Computed values

Ge0.875Sn0.125/Si0.90625Sn0.09375 on Si0.25Ge0.75(001) was studied in HSE06 with spin–orbit coupling, where its E_c(Si₀.₉₀₆₂₅Sn₀.₀₉₃₇₅) - E_c(Ge₀.₈₇₅Sn₀.₁₂₅) equals -0.433 eV and its E_v(Ge₀.₈₇₅Sn₀.₁₂₅) - E_v(Si₀.₉₀₆₂₅Sn₀.₀₉₃₇₅) equals 0.800 eV.

Within a dielectric-dependent hybrid with spin–orbit coupling, the KTaO₃/KNb₀.₇₅Sb₀.₂₅O₃ heterojunction grown on SrTiO₃(001) (remark: this method failed a lab check: barrier for electrons) is found to have an E_c(KNb₀.₇₅Sb₀.₂₅O₃) - E_c(KTaO₃) of -0.594 eV.

Within a dielectric-dependent hybrid with spin–orbit coupling, BaHf0.75Ti0.25O3/LaAl0.5Y0.5O3 on PrScO3(001) (remark: this method failed a lab check: barrier for electrons) is found to have an E_c(LaAl₀.₅Y₀.₅O₃) - E_c(BaHf₀.₇₅Ti₀.₂₅O₃) of 2.40 eV.

In0.4375Al0.5625As0.875Sb0.125/Al0.125Ga0.875As0.3125Sb0.6875 on GaSb(001) was studied in HSE06 with spin–orbit coupling, where its E_c(Al₀.₁₂₅Ga₀.₈₇₅As₀.₃₁₂₅Sb₀.₆₈₇₅) - E_c(In₀.₄₃₇₅Al₀.₅₆₂₅As₀.₈₇₅Sb₀.₁₂₅) equals 0.0379 eV, its E_v(In₀.₄₃₇₅Al₀.₅₆₂₅As₀.₈₇₅Sb₀.₁₂₅) - E_v(Al₀.₁₂₅Ga₀.₈₇₅As₀.₃₁₂₅Sb₀.₆₈₇₅) equals -0.503 eV, its theoretical E_g(In₀.₄₃₇₅Al₀.₅₆₂₅As₀.₈₇₅Sb₀.₁₂₅) equals 0.938 eV and its theoretical E_g(Al₀.₁₂₅Ga₀.₈₇₅As₀.₃₁₂₅Sb₀.₆₈₇₅) equals 0.473 eV.

the GaAs/Al₀.₁₂₅Ga₀.₈₇₅As₀.₈₁₂₅Sb₀.₁₈₇₅ heterojunction grown on GaAs(001) was studied in HSE06 with spin–orbit coupling, where its E_c(Al₀.₁₂₅Ga₀.₈₇₅As₀.₈₁₂₅Sb₀.₁₈₇₅) - E_c(GaAs) equals 0.120 eV, its E_v(GaAs) - E_v(Al₀.₁₂₅Ga₀.₈₇₅As₀.₈₁₂₅Sb₀.₁₈₇₅) equals -0.223 eV, its theoretical E_g(GaAs) equals 1.30 eV and its theoretical E_g(Al₀.₁₂₅Ga₀.₈₇₅As₀.₈₁₂₅Sb₀.₁₈₇₅) equals 1.20 eV.

the InGaP (50% In)/In₀.₇₅Al₀.₀₆₂₅Ga₀.₁₈₇₅P heterojunction grown on GaAs(001) was studied in HSE06 with spin–orbit coupling, where its E_c(In₀.₇₅Al₀.₀₆₂₅Ga₀.₁₈₇₅P) - E_c(In₀.₅Ga₀.₅P) equals -0.167 eV, its E_v(In₀.₅Ga₀.₅P) - E_v(In₀.₇₅Al₀.₀₆₂₅Ga₀.₁₈₇₅P) equals -0.0670 eV, its theoretical E_g(In₀.₅Ga₀.₅P) equals 1.94 eV and its theoretical E_g(In₀.₇₅Al₀.₀₆₂₅Ga₀.₁₈₇₅P) equals 1.71 eV.

Within HSE06 with spin–orbit coupling, the InGaP (50% In)/InGaP (87.5% In) heterojunction grown on In₀.₈₇₅Ga₀.₁₂₅P(001) is found to have an E_c(In₀.₈₇₅Ga₀.₁₂₅P) - E_c(In₀.₅Ga₀.₅P) of -0.222 eV, an E_v(In₀.₅Ga₀.₅P) - E_v(In₀.₈₇₅Ga₀.₁₂₅P) of 0.138 eV, a theoretical E_g(In₀.₅Ga₀.₅P) of 1.53 eV and a theoretical E_g(In₀.₈₇₅Ga₀.₁₂₅P) of 1.45 eV.

the Hg₀.₀₆₂₅Cd₀.₈₁₂₅Mg₀.₁₂₅Se/MgTe heterojunction grown on CdS₀.₃₇₅Te₀.₆₂₅(001) was studied in HSE06 with spin–orbit coupling, where its E_c(MgTe) - E_c(Hg₀.₀₆₂₅Cd₀.₈₁₂₅Mg₀.₁₂₅Se) equals 1.75 eV, its E_v(Hg₀.₀₆₂₅Cd₀.₈₁₂₅Mg₀.₁₂₅Se) - E_v(MgTe) equals -0.0724 eV, its theoretical E_g(Hg₀.₀₆₂₅Cd₀.₈₁₂₅Mg₀.₁₂₅Se) equals 1.33 eV and its theoretical E_g(MgTe) equals 3.01 eV.

the Ba₀.₅Ca₀.₅Hf₀.₂₅Sn₀.₇₅O₃/KTa₀.₅Nb₀.₅O₃ heterojunction grown on Ba₀.₅Pb₀.₅TiO₃(001) was studied in a dielectric-dependent hybrid with spin–orbit coupling (remark: this method failed a lab check: barrier for electrons), where its E_c(KTa₀.₅Nb₀.₅O₃) - E_c(Ba₀.₅Ca₀.₅Hf₀.₂₅Sn₀.₇₅O₃) equals -1.54 eV.

Al0.8125Ga0.1875P0.375Sb0.625/GaP0.25Sb0.75 on InP(001) was studied in HSE06 with spin–orbit coupling, where its E_c(GaP₀.₂₅Sb₀.₇₅) - E_c(Al₀.₈₁₂₅Ga₀.₁₈₇₅P₀.₃₇₅Sb₀.₆₂₅) equals 0.00526 eV, its E_v(Al₀.₈₁₂₅Ga₀.₁₈₇₅P₀.₃₇₅Sb₀.₆₂₅) - E_v(GaP₀.₂₅Sb₀.₇₅) equals -0.514 eV, its theoretical E_g(Al₀.₈₁₂₅Ga₀.₁₈₇₅P₀.₃₇₅Sb₀.₆₂₅) equals 1.37 eV and its theoretical E_g(GaP₀.₂₅Sb₀.₇₅) equals 0.858 eV.

the CdTe/InAsSb (87.5% Sb) heterojunction grown on InSb(110) was studied in HSE06 with spin–orbit coupling (remark: a layer has next to no gap; this method failed a lab check: barrier for electrons), where its E_c(InAs₀.₁₂₅Sb₀.₈₇₅) - E_c(CdTe) equals -0.699 eV.

the CdSTe (25% Te)/InGaAs (50% In) heterojunction grown on InP(110) was studied in HSE06 with spin–orbit coupling (remark: this method failed a lab check: barrier for electrons), where its E_c(In₀.₅Ga₀.₅As) - E_c(CdS₀.₇₅Te₀.₂₅) equals -0.0944 eV.